[r²SCAN+rVV10] parallel-plate capacitor of wurtzite-type Al₀.₆₇Sc₀.₃₃N(0001) with both Pt(111) plates grounded, 8 cation planes thick, ordered alloy with zigzag chains of the rarer cation, fcc Pt strained to fit the film, abrupt single-domain model, with Mo in place of the metal of the electrode's first plane at its top interface, polarized away from the top interface, planes counted from the interface that the polarization points away from (remark: not checked against measurements; an electrode reconstructed): out-of-plane component of the cation–anion relative polar displacement for cation layer 1 = 0.60 Å, out-of-plane component of the cation–anion relative polar displacement for cation layer 2 = 0.53 Å, out-of-plane component of the cation–anion relative polar displacement for cation layer 3 = 0.54 Å, out-of-plane component of the cation–anion relative polar displacement for cation layer 4 = 0.55 Å, out-of-plane component of the cation–anion relative polar displacement for cation layer 5 = 0.55 Å, out-of-plane component of the cation–anion relative polar displacement for cation layer 6 = 0.54 Å